First-principles data

the gas-phase reaction AgH → Ag + H; PBE0-D3(BJ); d(Ag-H) to the leaving ligand in the reactant: 1.624 Å; sum of Wiberg-Mayer bond orders to the leaving ligand: 0.94; relaxed bond force constant k<sub>relaxed</sub> for the bond that dissociates: 182 N/m; Bader charge of the leaving ligand in the reactant: -0.18 e; electronic dissociation energy with fragments kept at their geometries in the reactant: 221 kJ mol⁻¹